## the reaction Si2H6* → SiH3SiH2* + H* on Ni/Si-terminated NiSi(111) precovered with 1.3 iPr-amd per nm², 1.54 nm² cell, iPr-amd: N,N'-diisopropylacetamidinate
optB88-vdW//rev-vdW-DF2 results
remark: the same calculation in rev-vdW-DF2 missed its lab check on clean surfaces' barriers; the layer rearranges into a higher form than its reference, and a lower one may exist; the barrier may be far too high, as the top wasn't joined to the reactant; any barrier to entering the layer is left out; no saddle, as the path falls straight to the products
maximum energy along the proposed reaction path, relative to the gas-phase reactant: -0.10 eV

## Si2H6* dissociation to 2 SiH3* on the Si termination of TaSi2(10-12), precovered with 6.5 I per nm², cell cross-section 1.53 nm^2
optB88-vdW//rev-vdW-DF2 results
remark: the same calculation in rev-vdW-DF2 missed its lab check on clean surfaces' barriers; the surface itself rearranges; the layer rearranges into a higher form than its reference, and a lower one may exist; the search may have missed a lower arrangement of the layer; any barrier to entering the layer is left out; no saddle, and the path may rise further
maximum energy along the proposed reaction path, relative to the gas-phase reactant: 1.47 eV

## the reaction MoCp2Cl2* → MoCpCl2* + (Cp)* on Mo(110) precovered with 9.1 CO per nm², 1.75 nm² cell
rev-vdW-DF2 results
remark: this method missed its lab check on clean surfaces' barriers; the barrier may be far too high, as the path may not begin at the reactant's lowest pose; any barrier to entering the layer is left out; no saddle, and the path may rise further
maximum energy along the proposed reaction path, relative to the gas-phase reactant: -0.89 eV